Within rev-vdW-DF2, an overlayer of Cl adatoms on the Al/Cu-terminated θ-phase CuAl<sub>2</sub>(101) surface (in-plane cell area 1.41 nm²) (remark: not checked against measurements; the surface itself rearranges; at best metastable in rev-vdW-DF2; may be far too high, as forms that rebuild the surface were set aside) is found to have a mean formation energy per adsorbate (11.4 per nm², against Cl2(g)) of -1.92 eV.